Q: What does r²SCAN give for cubic AcAu2In (Fm-3m, no. 225)?
A: The width of the hyperbolic energy window is 0.00 eV, the CIELAB chroma C*_ab is 25, the L* is 84, the color coordinate a* is 0.00, the b* is 25 and the smallest principal plasma frequency ħω_p is 6.01 eV.

Q: What does r²SCAN give for monoclinic LuMg2S3 (C2/m, no. 12)?
A: The width of the hyperbolic energy window is 0.00 eV, the CIELAB chroma C*_ab is 12, the L* is 42, the color coordinate a* is 11, the b* is 3 and the smallest principal plasma frequency ħω_p is 2.93 eV.

Task: estimate the r²SCAN result for tetragonal Ca2MgCd2 (I4/mmm, no. 139).
Answer: width of the hyperbolic energy window 0.00 eV, CIELAB chroma C*_ab 1, L* 87, color coordinate a* 1, b* 1 and smallest principal plasma frequency ħω_p 4.66 eV

Task: estimate the r2SCAN+rVV10 result for Y7Ir2Se2 (Imm2).
Answer: width of the hyperbolic energy window 0.00 eV, CIELAB chroma C*_ab 8, L* 70, color coordinate a* 3, b* 7 and smallest principal plasma frequency ħω_p 0.85 eV

Q: What does r²SCAN give for tetragonal Sr3Cd2 (P4/mbm, no. 127)?
A: The width of the hyperbolic energy window is 0.00 eV, the CIELAB chroma C*_ab is 1, the L* is 89, the color coordinate a* is -1, the b* is 0.00 and the smallest principal plasma frequency ħω_p is 2.95 eV.

Task: estimate the r²SCAN result for Lu3N2 (R-3m).
Answer: width of the hyperbolic energy window 0.00 eV, CIELAB chroma C*_ab 12, L* 58, color coordinate a* 8, b* 9 and smallest principal plasma frequency ħω_p 2.23 eV

Q: What does r²SCAN give for tetragonal Au2InAl2 (I4/mmm, no. 139)?
A: The width of the hyperbolic energy window is 0.00 eV, the CIELAB chroma C*_ab is 2, the L* is 90, the color coordinate a* is 1, the b* is 2 and the smallest principal plasma frequency ħω_p is 7.44 eV.

Task: estimate the r²SCAN result for cubic LiPd4Al3 (Im-3m, no. 229).
Answer: width of the hyperbolic energy window 0.00 eV, CIELAB chroma C*_ab 24, L* 82, color coordinate a* 4, b* 24 and smallest principal plasma frequency ħω_p 7.03 eV